Simulation summary

AuCoAs2 [P-3m1] was studied in SevenNet-l3i5 (machine-learned potential), where its lowest optical phonon frequency at Γ (imaginary shown as negative) equals 30.26 1/cm.
Sb4Se3Te3 [C2/m] was studied in PBEsol, where its lowest optical phonon frequency at Γ (imaginary shown as negative) equals 40.56 1/cm.
TaNbC [P3m1] was studied in PBE, where its lowest optical phonon frequency at Γ (imaginary shown as negative) equals 143.2 1/cm.
Within PBEsol, Mo2Ta [Cmcm, #63] is found to have a lowest optical phonon frequency at Γ (imaginary shown as negative) of 119.0 1/cm.
GaAl4P5 [I-4] was studied in SevenNet-0 (machine-learned potential), where its lowest optical phonon frequency at Γ (imaginary shown as negative) equals 121.2 1/cm.
Mo6C5 [C2/m] was studied in PET-OMAD-S (machine-learned potential), where its lowest optical phonon frequency at Γ (imaginary shown as negative) equals 115.5 1/cm.
Within PET-MAD-S 1.6+D3(BJ) (machine-learned potential), BiSbSeTe2 [C2/m, #12] is found to have a lowest optical phonon frequency at Γ (imaginary shown as negative) of 40.45 1/cm.
AlCu2Au [Pmmm, #47] was studied in vdW-DF2 (remark: doubtful: it relaxed to a cell whose proportions differ from the given one's by over 8%), where its lowest optical phonon frequency at Γ (imaginary shown as negative) equals 106.3 1/cm.
Within SevenNet-l3i5+D3(BJ) (machine-learned potential), NbGaS2Se2 [Pm, #6] is found to have a lowest optical phonon frequency at Γ (imaginary shown as negative) of -31.37 1/cm.
Hf4CN2 [I4/mmm, #139] was studied in PET-OMat-S (machine-learned potential), where its lowest optical phonon frequency at Γ (imaginary shown as negative) equals 123.5 1/cm.
NiVSi [F-43m, #216] was studied in PBE, where its lowest optical phonon frequency at Γ (imaginary shown as negative) equals 267.6 1/cm.
CoCu [R-3m] was studied in EAM (force field), where its lowest optical phonon frequency at Γ (imaginary shown as negative) equals 121.7 1/cm.
CdPdCa2 [Amm2, #38] was studied in PBE, where its lowest optical phonon frequency at Γ (imaginary shown as negative) equals 71.48 1/cm.
Within MACE-MPA-0 (machine-learned potential), NbTiGe4 [F222, #22] is found to have a lowest optical phonon frequency at Γ (imaginary shown as negative) of 102.2 1/cm.
Within PBEsol, ordered Na0.5Li0.5O2 [P2/m, #10] is found to have a lowest optical phonon frequency at Γ (imaginary shown as negative) of 94.76 1/cm.
ZrTi4N5 [C2/m] was studied in PBEsol, where its lowest optical phonon frequency at Γ (imaginary shown as negative) equals 178.8 1/cm.